compound & space group & system & theory & off-centre shift of gadolinium relative to the lattice site [Å] \\
\hline
wurtzite aluminum nitride & #186 & Gd_Al, electrically neutral & DFT-r2SCAN & 0.04 \\